Computed values

BiLaOSe2 (space group P4/nmm) was studied in HSE06, where its computed band gap equals 1.02 eV.
As4B2GeO13Si (space group P1) was studied in HSE06, where its computed band gap equals 5.77 eV.